DFT results

* TaAu2 (space group Immm): vdW-DF-cx electronic DOS in a window of about ±0.2 eV centered on the Fermi energy 0.440 states/eV per atom, ⟨v_F⟩ 4.545 10⁵ m/s